Computed values

monoclinic HfO2, sulfur–tantalum defect pair (S(O)–Ta(Hf)), charge 0, spin 1/2, on the O site with 3 Hf at a mean 2.08 Å, about C1 symmetry, nucleus: Hf with 6 O at 2.04 to 2.34 Å and 1 S at 2.38 Å, 4.43 Å from the atom with the most spin; DD-PBE0 on HSE06 geometries (remark: hardly checked against measurements for such a metal; the isotropic part lacks core polarization); isotropic ¹⁷⁷Hf hyperfine coupling a 21.4 MHz; axial ¹⁷⁷Hf hyperfine coupling b (A∥ = a + 2b) 1.13 MHz